Computed values

At the RPBE//rev-vdW-DF2 level, the dissociation of adsorbed CH2C(C)CHO into adsorbed CH2C(C)CO and H on Ru(10-15) shows a reaction barrier measured from the adsorbed reactant of 0.88 eV.
According to r2SCAN+rVV10//rev-vdW-DF2, the reaction Mo(N(CH3)2)3* → Mo(N(CH3)2)2* + N(CH3)2* on Si-terminated tetragonal MoSi2(112) (remark: the same calculation in rev-vdW-DF2 missed its lab check; the surface itself rearranges; the barrier may be too low, as DFT didn't follow the whole path) has a reaction barrier measured from the adsorbed reactant of 0.77 eV.
According to RPBE//rev-vdW-DF2, the elementary step SiH2Cl2* → SiH2Cl* + Cl* at the Ni/Si-terminated (111) surface of NiSi (remark: the saddle is mainly another motion than the bond's breaking; further bonds break past the saddle; the reactant is unbound in this method, so this means little) has a reaction barrier measured from the adsorbed reactant of 0.51 eV.
At the optB88-vdW//rev-vdW-DF2 level, CCCC_ad → 2 C2_ad on Mo(110) (remark: the same calculation in rev-vdW-DF2 missed its lab check) shows a reaction barrier measured from the adsorbed reactant of 0.54 eV.